Simulation summary

crystal & symmetry & system & method & remark & result & measured \\
\hline
B$_2$NP & P3m1 & biaxial ε$_∥$ = +3%, (11$\bar{2}$0) plane & LC-ωPBE & - & calculated band gap 5.80 eV & - \\
MgNi$_2$In intermetallic & P6$_3$/mmc & - & TPSS & - & formation energy -0.14 eV per atom & - \\
calcium silver phosphide (CaAg$_4$P$_2$) & Cmmm & biaxial ε$_∥$ = -0.8%, (001) plane & DFT (LDA) & - & average DOS within approximately ±0.2 eV of the Fermi level 0.261 states/eV per atom & - \\
LaHg$_3$Al intermetallic & I4mm & - & DFT-PBEsol & - & cell volume per atom 23.4 A^3/atom & - \\
BaAlSnH & P3m1 & - & PBEsol+D3(BJ) & - & formation energy -0.58 eV per atom & - \\
wurtzite BeSe & P6$_3$mc & biaxial ε$_∥$ = +3%, (11$\bar{2}$0) plane & DFT-HSE06 & - & calculated band gap 3.96 eV & unstrained BeSe (F-43m): band gap 4.0 eV \\
Mg2SSe & P-4m2 & - & rSCAN & - & cell volume per atom 24.3 A^3/atom & - \\
CsK2P & Fm-3m & - & DFT-r2SCAN & without LO-TO splitting & highest optical phonon frequency at Γ 127 cm⁻¹ & - \\
K2Li4LaAcAs4 & C2/m & -0.5% biaxial strain in the (001) plane & DFT-r2SCAN & - & lowest optical-branch frequency at the BZ center (negative for an imaginary mode) 69.27 cm⁻¹ & - \\
AlPSe4 & I-4 & - & DFT-PBEsol & - & lowest optical-branch frequency at the BZ center (negative for an imaginary mode) 55.51 cm⁻¹; average high-frequency dielectric constant 7.310; long-wavelength refractive index n$_∞$ averaged over polarisation directions 2.704 & - \\
ordered Ge$_{0.1}$Sn$_{0.9}$ & R3m & biaxial ε$_∥$ = -1.5%, (0001) plane & DFT-HSE06 & - & calculated band gap 0.00 eV & - \\
Ga2MoTa2V & #115 & cell parameters taken from Hf2VMoGa2 & DFT (LDA) & - & average DOS within approximately ±0.2 eV of the Fermi level 0.428 states/eV per atom & - \\
AgAl$_4$ intermetallic & I4/mmm & - & vdW-DF3-opt1 & doubtful & average DOS within approximately ±0.2 eV of the Fermi level 0.337 states/eV per atom & - \\
hafnium tantalum vanadium carbide (HfTa$_2$VC$_3$) & R3m & - & SevenNet-0 (machine-learned potential) & - & formation energy -0.59 eV per atom & - \\
AgNi2VS4 & P-42m & - & MACE-MPA-0 (machine-learned potential) & - & formation energy -0.52 eV per atom & - \\
Zr$_3$AgZn$_2$ intermetallic & P4/mmm & - & DFT-PBEsol & - & density 7.753 g cm⁻³; average nearest-neighbor distance ⟨d$_{NN}$⟩ 2.871 Å; a 3.116 Å; unit-cell edge length c 11.30 Å; mean bond length between the Ag site and its 8 nearest neighbours 2.988 Å & - \\
SrMgO4 & C2 & - & DFT-PBEsol & - & incompressibility 101 GPa & - \\
ordered CdSe$_{0.625}$Te$_{0.375}$ & P3m1 & - & HISS & - & calculated band gap 1.25 eV & - \\
beryllium zinc telluride (BeZnTe$_2$) & P$\bar{4}$m2 & -0.75% uniaxial deformation along [001] & DFT-PBEsol & - & energy relative to the unstrained structure 0.297 meV per atom; applied uniaxial stress (σ > 0 for tension) -0.431 GPa & - \\
RaP2O6 & P-31m & on the lattice of RaAs2O6 & DFT-r2SCAN & - & static k value 15.9 & - \\
WMnCrAl intermetallic & F$\bar{4}$3m & - & DFT-PBEsol & - & elastic Debye temperature θ$_D$ 482.9 K & - \\
Rb2PdF3Cl & Amm2 & - & DFT-PBEsol & - & incompressibility 18 GPa & - \\
Tl$_2$Ga$_3$P$_3$S$_3$ & Pm & - & DFT-PBEsol & without LO-TO splitting & highest optical phonon frequency at Γ 385 cm⁻¹ & - \\
BaPdAs2 & Cmcm & on the lattice of BaPdSb2 & DFT-r2SCAN & - & lowest optical-branch frequency at the BZ center (negative for an imaginary mode) -124.0 cm⁻¹ & - \\
K$_3$TeO$_3$F$_3$ & R3 & - & r²SCAN+D4 & - & static k value 6.5 & - \\
InGaB$_2$N$_4$ & Amm2 & +3.6% uniaxial deformation along [010] & HSE06+BSE & - & refractive index at 589 nm including excitonic effects 2.529 & - \\
In2GeBi2 & C2/m & - & DFT-PBEsol & without LO-TO splitting & highest optical phonon frequency at Γ 122 cm⁻¹ & - \\
WMo2S2Se4 & Cm & - & rVV10 & - & calculated band gap 0.86 eV & - \\
calcium vanadium oxide (Ca$_2$VO$_3$) & C2/m & - & DFT-HSE06 & - & max. atomic spin moment m$_s$ 2.392 μ_B & - \\
In3BP4 & P-4m2 & - & DFT-HSE06 & - & calculated band gap 1.01 eV & - \\
InAl$_3$PAs$_3$ & Pmm2 & at 2 GPa & HSE12s & - & calculated min. direct gap 1.950 eV & - \\
Li$_2$Hg$_2$PSb & R3m & -1.5% axial strain along [1$\bar{1}$00] at fixed cross-section & DFT-HSE06 & - & calculated band gap 0.00 eV & - \\